Simulation summary

With PBEsol, we obtain for LaSc₃ (Pm3̄m) a bulk elastic modulus of 46 GPa.

With PBE+D3(BJ), we obtain for AgAlCl₄ (C2/m) a bulk elastic modulus of 21 GPa.

With LDA+U, we obtain for cubic perovskite SrTiO₃ a bulk elastic modulus of 200 GPa. As measured, it has a bulk modulus of 179 GPa.

Calculations on In2SiGeO7 (Cm) with PBEsol yield a bulk elastic modulus of 133 GPa.

Calculations on PbSnSTe (R3m) with MACE-MPA-0 (machine-learned potential) (remark: doubtful: the cell is unstable against strain in DFT) yield a bulk elastic modulus of 27 GPa.

With SevenNet-0 (machine-learned potential), we obtain for GeTiN₂O (P2₁) a bulk elastic modulus of 80 GPa.

With RPBE, we obtain for ordered Zn₀.₂₅Hg₀.₇₅Te (P4̄3m) a bulk elastic modulus of 31 GPa.

With PET-OMAD-S (machine-learned potential), we obtain for Sn₂SiGe₃ (Cm) a bulk elastic modulus of 57 GPa.

With Stillinger-Weber (force field), we obtain for Hg2Zn3S4Se (R3m) a bulk elastic modulus of 82 GPa.

With PET-OMAD-S+D3(BJ) (machine-learned potential), we obtain for ScInAl₄N₆ (Cm) a bulk elastic modulus of 179 GPa.

Calculations on ordered Si₀.₅Sn₀.₁₂₅Ge₀.₃₇₅ (Pm3̄m) with PBE yield a bulk elastic modulus of 77 GPa.

Calculations on SnSi₂GeO₈ (P1̄) with rigid-ion Morse (force field) yield a bulk elastic modulus of 274 GPa.

With PBE, we obtain for In₂AlPAs₂ (Cm) a bulk elastic modulus of 58 GPa.

With PET-OMat-S (machine-learned potential), we obtain for FeCo₂Pt (C2/m) a bulk elastic modulus of 124 GPa.

Calculations on ordered Sc₀.₈Al₀.₂N (C2/m) with PET-OMat-S (machine-learned potential) yield a bulk elastic modulus of 199 GPa.

Calculations on K₃RbTa₄O₁₂ (C2) with SevenNet-l3i5 (machine-learned potential) yield a bulk elastic modulus of 68 GPa.